Computed values

Q: What does OFR2 give for ordered Hf$_{0.5}$Ti$_{1.5}$Pd in #99 (remark: doubtful: it includes the strain energy of another functional's geometry)?
A: The formation energy per atom is -0.45 eV per atom.

Task: estimate the PET-OMAD-S (machine-learned potential) result for BaCaZnTe$_{3}$ in #63.
Answer: formation energy per atom -1.26 eV per atom

Q: What does r2SCAN meta-GGA give for La$_{8}$Se$_{3}$O in #8?
A: The formation energy per atom is -1.43 eV per atom.

Q: What does r2SCAN+D3(BJ) give for La$_{2}$GaSi$_{2}$ in #71?
A: The formation energy per atom is -0.70 eV per atom.

Task: estimate the r2SCAN+D3(BJ) result for Li4Ge4As3P in R3m (remark: doubtful: it includes the strain energy of another functional's geometry).
Answer: formation energy per atom -0.36 eV per atom

Q: What does DFT (PBEsol) give for MgHgTe2 in P3m1?
A: The formation energy per atom is -0.47 eV per atom.

Q: What does r2SCAN-L give for V$_{3}$Mo$_{2}$Pd in #123 (remark: doubtful: it includes the strain energy of another functional's geometry)?
A: The formation energy per atom is -0.09 eV per atom.

Q: What does PBEsol+D3(BJ) give for CsSbTe$_{2}$ in #166 (remark: doubtful: it includes the strain energy of another functional's geometry)?
A: The formation energy per atom is -0.48 eV per atom.

Task: estimate the HSE06 hybrid DFT result for ZrVSe$_{4}$ in #12 (remark: doubtful: it includes the strain energy of another functional's geometry).
Answer: formation energy per atom -1.16 eV per atom

Task: estimate the HSE06 hybrid DFT result for InB4N3P2 in Cm.
Answer: formation energy per atom -0.28 eV per atom

Q: What does rev-vdW-DF2 give for LaRu$_{2}$Zn$_{3}$ in #191 (remark: doubtful: it includes the strain energy of another functional's geometry)?
A: The formation energy per atom is -0.16 eV per atom.

Task: estimate the DFT (PBEsol) result for TaNi$_{6}$Ga in #123.
Answer: formation energy per atom -0.40 eV per atom